DFT results

- (100) Zr8N7 surface (space group C2/m, no. 12), terminated by half a plane of N, with 4 Zr beneath: DFT (r2SCAN) direction-averaged surface stress (tensile positive) 0.0 N/m
- indium monophosphide, complex of substitutional zinc on the indium site and a vacancy on the indium sublattice: hybrid DFT (HSE06) (remark: Zn_In–v_In can rearrange into a lower defect) metastable trap level Et − Ev (2-/-) 0.93 eV, metastable trap depth Ec − Et (2-/-) 0.43 eV, metastable trap level Et − Ev (3-/2-) 1.03 eV, metastable trap depth Ec − Et (3-/2-) 0.32 eV
- Fe2CaCl6 (space group C2/m, no. 12): r2SCAN+U+rVV10 calculated min. direct gap 2.83 eV
- Bi2(SO4)3 (space group R-3), (01-12) surface, ending in O over O, O, O and 2 S, from the bulk band edges: hybrid DFT (HSE06) ionization potential (IP) 8.65 eV